Within r2SCAN+rVV10, ZrNb2Te6 in P-31m, No. 162 is found to have a volume per atom of 28.1 Å3/atom.

AlTe in Fm-3m, No. 225 was studied in r²SCAN, where its volume per atom equals 24.9 Å3/atom.

Nb3Ru in P4/mmm, No. 123 was studied in PBEsol, where its volume per atom equals 16.5 Å3/atom.

VCrPt4 in Pmmm, No. 47 (ε_[010] = -3%, uniaxial) was studied in PBEsol, where its volume per atom equals 13.9 Å3/atom.

Sc3C2 in P-3m1, No. 164 was studied in r²SCAN, where its volume per atom equals 16.6 Å3/atom.

Mg2Co3Ga in R-3m (+2% biaxial strain in the (0001) plane) was studied in HSE06 (remark: doubtful), where its volume per atom equals 15.6 Å3/atom.

Sr2Sc2InGa in Imma, No. 74 was studied in LDA, where its volume per atom equals 28.2 Å3/atom.

Within MACE-MPA-0 (machine-learned potential), TbRu2B2 in I4/mmm, No. 139 is found to have a volume per atom of 15.1 Å3/atom.